an SnS-type monolayer of GeSe, at +2% strain along the zigzag axis with the other axis held, uniform polarization reversal at fixed lattice, s is the path length over all atoms by r2SCAN+rVV10 (remark: not checked against measurements) => metal off-centering along the armchair direction at s = 0.18 Å 0.51 angstrom, metal off-centering along the armchair direction at s = 0.41 Å 0.36 angstrom, metal off-centering along the armchair direction at s = 0.62 Å 0.21 angstrom, metal off-centering along the armchair direction at s = 0.91 Å 0.04 angstrom, metal off-centering along the armchair direction at s = 1.13 Å 0.00 angstrom
2H-MoS<sub>2</sub> [No. 194], N<sub>i</sub> center by HSE06 (remark: a lower state may be missing; this method missed its lab check on levels) => emission bandwidth at 300 K for electron capture by a center of charge 0 0.20 eV
Cl⁻ + YHCl dissociation channel of isolated YHCl<sub>2</sub>⁻ by ωB97M-V//ωB97X-D3(BJ) (remark: not checked against measurements) => dissociation energy at 0 K 3.02 eV
dissociation of adsorbed SiN(CH<sub>3</sub>)<sub>2</sub> into adsorbed N(CH<sub>3</sub>)<sub>2</sub> and an adsorbed Si atom on Si-terminated TaSi<sub>2</sub>(10-12) by rev-vdW-DF2 => N-Si bond length in the transition state (breaking bond) 2.82 angstrom, modulus of the imaginary harmonic frequency of the transition structure on a rigid slab 55 1/cm, q<sub>Bader</sub>(ads) at the TS -0.79 e, ZPVE correction to the forward barrier height -0.04 eV